Computed values

According to DFT-r2SCAN, silicon(IV) oxide (SiO2) (space group P4_2/mnm, no. 136) (rutile structure, uniaxial tensile stress along [100]) has a volumetric strain at a tensile strain of 1% of 0.5 %, a volumetric strain at a tensile strain of 2.5% of 1.2 %, a volumetric strain at a tensile strain of 5% of 2.4 %, a volumetric strain at a tensile strain of 7.5% of 3.8 % and a volumetric strain at a tensile strain of 10% of 5.4 %. At the DFT-r2SCAN level, tantalum trialuminide (TaAl3) (space group I4/mmm, no. 139) (D0₂₂ structure, compressive loading in the [110] direction, remaining stresses relaxed) (remark: past the first instability in r2SCAN) shows a relative volume change at 26% compressive strain of -20.6 %, a relative volume change at 28% compressive strain of -22.3 % and a relative volume change at 30% compressive strain of -23.6 %. According to DFT-r2SCAN, an ordered alloy with molybdenum at a site fraction x = 1/16 on the tungsten sublattice of wolfram (W) (space group Im-3m, no. 229) (W15Mo (Pm-3m), neutral cell, [100] uniaxial tension with lateral and shear stresses relaxed) has a volumetric strain at a tensile strain of 15% of 5.2 %, a volumetric strain at a tensile strain of 17.5% of 5.5 % and a volumetric strain at a tensile strain of 20% of 5.4 %. At the DFT-r2SCAN level, RuSi (space group Pm-3m) (under a constant hydrostatic pressure of 4 GPa, in tension along [111], other stresses relaxed, stress and strain counted from the hydrostatic state) shows a volumetric strain at a tensile strain of 1% of 0.3 %, a volumetric strain at a tensile strain of 2.5% of 0.8 %, a volumetric strain at a tensile strain of 5% of 1.7 % and a volumetric strain at a tensile strain of 7.5% of 2.7 %. According to DFT-r2SCAN, platinum dialuminide (PtAl2) (space group Fm-3m, no. 225) (fluorite phase, relaxed tensile test along [111], constant confining pressure of 8 GPa, σ and ε referenced to the hydrostatically compressed crystal) (remark: past the first instability in r2SCAN) has a volumetric strain at a tensile strain of 22.5% of 4.1 %, a volumetric strain at a tensile strain of 25% of 5.0 %, a volumetric strain at a tensile strain of 27.5% of 6.1 %, a volumetric strain at a tensile strain of 30% of 7.0 %, a volumetric strain at a tensile strain of 32.5% of 8.0 % and a volumetric strain at a tensile strain of 35% of 8.9 %. According to DFT-PBEsol, cobalt metal (Co) (space group P6_3/mmc, no. 194) (strained along the (11-20) plane normal, no lateral cell relaxation) has a volumetric strain at a tensile strain of 1.2% of 1.2 %, a volumetric strain at a tensile strain of 3% of 3.0 %, a volumetric strain at a tensile strain of 6% of 6.0 % and a volumetric strain at a tensile strain of 9% of 9.0 %. According to r2SCAN+rVV10, boron nitride (BN) (space group P6_3/mmc, no. 194) (layered hexagonal polymorph, sheared along [-12-10] on (10-10) planes, other stresses relaxed) (remark: past the first instability in r2SCAN+rVV10) has a relative volume change at 3.5% shear strain of 0.0 %, a relative volume change at 7% shear strain of -0.1 %, a relative volume change at 10.5% shear strain of -0.3 %, a relative volume change at 14% shear strain of -0.4 %, a relative volume change at 17.5% shear strain of -0.4 % and a relative volume change at 21% shear strain of -0.6 %. According to DFT-r2SCAN, an ordered alloy with arsenic at a site fraction x = 1/16 on the copper sublattice of copper (Cu) (space group Fm-3m, no. 225) (neutral Cu15As cell with Im-3m symmetry, [110] tension, lateral contraction and shears free to relax) has a volumetric strain at a tensile strain of 10% of 1.4 %. According to DFT-r2SCAN, carborundum (SiC) (space group F-43m, no. 216) (relaxed [100] tensile loading at a fixed hydrostatic pressure of 8 GPa, with the pressurized crystal as the stress and strain reference) has a volumetric strain at a tensile strain of 15% of 9.2 %, a volumetric strain at a tensile strain of 17.5% of 11.2 %, a volumetric strain at a tensile strain of 20% of 13.4 %, a volumetric strain at a tensile strain of 22.5% of 15.5 %, a volumetric strain at a tensile strain of 25% of 17.9 % and a volumetric strain at a tensile strain of 27.5% of 20.5 %. At the DFT-r2SCAN level, NbP (space group I41md) (NbAs-type structure, in shear on (001) along [110], other stresses relaxed) shows a relative volume change at 21% shear strain of 1.2 %, a relative volume change at 24.5% shear strain of 1.5 % and a relative volume change at 28% shear strain of 1.5 %. According to DFT-r2SCAN, beryllium telluride (BeTe) (space group F-43m, no. 216) ([100] tensile deformation with full transverse and shear relaxation) has a volumetric strain at a tensile strain of 1% of 0.5 %, a volumetric strain at a tensile strain of 2.5% of 1.2 %, a volumetric strain at a tensile strain of 5% of 2.4 %, a volumetric strain at a tensile strain of 7.5% of 3.8 %, a volumetric strain at a tensile strain of 10% of 5.3 % and a volumetric strain at a tensile strain of 12.5% of 6.9 %. According to DFT-r2SCAN, Pd (space group Fm-3m) (in tension along [111], other stresses relaxed) (remark: a lower, probably false magnetic state was set aside; past the first instability in r2SCAN) has a volumetric strain at a tensile strain of 10% of 4.6 %, a volumetric strain at a tensile strain of 12.5% of 6.3 %, a volumetric strain at a tensile strain of 15% of 7.9 %, a volumetric strain at a tensile strain of 17.5% of 9.7 %, a volumetric strain at a tensile strain of 18.8% of 10.6 % and a volumetric strain at a tensile strain of 20% of 11.5 %. At the DFT-r2SCAN level, an ordered alloy with phosphorus at a site fraction x = 1/16 on the germanium sublattice of germanium (Ge) (space group Fd-3m, no. 227) (neutral Ge15P supercell, space group F-43m, (111)[11-2] shear, all other stress components relaxed) shows a relative volume change at 1.4% shear strain of 0.1 %, a relative volume change at 3.5% shear strain of 0.1 %, a relative volume change at 7% shear strain of -0.2 %, a relative volume change at 10.5% shear strain of -0.6 %, a relative volume change at 14% shear strain of -1.0 % and a relative volume change at 17.5% shear strain of -1.3 %. At the DFT-r2SCAN level, germanium(II) telluride (GeTe) (space group R3m, no. 160) (polar rhombohedral structure, in compression along [10-10], other stresses relaxed) (remark: past the first instability in r2SCAN) shows a relative volume change at 20% compressive strain of 3.9 %, a relative volume change at 21% compressive strain of 3.4 %, a relative volume change at 21.7% compressive strain of 3.2 %, a relative volume change at 22% compressive strain of 2.8 %, a relative volume change at 22.5% compressive strain of 2.4 % and a relative volume change at 23% compressive strain of 2.1 %. According to DFT-r2SCAN, cadmium monosulfide (CdS) (space group P6_3mc, no. 186) (wurtzite-type, sheared along [2-1-10] on (0001) with the remaining stresses relaxed to zero) has a relative volume change at 1.4% shear strain of 0.0 %, a relative volume change at 3.5% shear strain of -0.1 %, a relative volume change at 7% shear strain of -0.2 %, a relative volume change at 10.5% shear strain of -0.5 %, a relative volume change at 14% shear strain of -0.9 % and a relative volume change at 17.5% shear strain of -1.5 %. According to DFT-r2SCAN, zinc monoxide (ZnO) (space group P6_3mc, no. 186) (wurtzite, uniaxial compression along [2-1-10], all other stress components relaxed) has a relative volume change at 12% compressive strain of -5.2 %. According to DFT-r2SCAN, zinc monosulfide (ZnS) (space group P6_3mc, no. 186) (B4 structure, tensile axis ∥ [10-10], uniaxial stress state) has a volumetric strain at a tensile strain of 1% of 0.4 %, a volumetric strain at a tensile strain of 2.5% of 1.0 %, a volumetric strain at a tensile strain of 5% of 2.1 %, a volumetric strain at a tensile strain of 7.5% of 3.2 %, a volumetric strain at a tensile strain of 10% of 4.4 % and a volumetric strain at a tensile strain of 12.5% of 5.7 %.